Computed values

Measurements on Ti (P63/mmc) find a longitudinal speed of sound of 5.99 km/s (298 K). Measurements on Ti (alpha, hcp, P63/mmc) find a Poisson's ratio of 0.33 (commercially pure). LDA predicts that fcc Ti has an elastic stiffness constant C44 of 53.99 GPa, a Hill-averaged Poisson ratio of 0.388 and a polycrystalline P-wave velocity of 5.777 km s⁻¹.